Simulation summary

amorphous InGaZnO4, O atom (bonded to 2 In, 1 Ga and 1 Zn; 2.33 Å from the defect) at an O vacancy (charge 0; the missing O was bonded to 2 In, 1 Ga and 1 Zn; nearest metals In at 2.0 Å, In at 2.1 Å, Ga at 2.4 Å, Zn at 2.4 Å and In at 3.2 Å) by HSE06 on r2SCAN geometries (remark: such values missed their lab check; a learned potential made the glass) → ¹⁷O quadrupolar coupling constant C_Q -2.34 MHz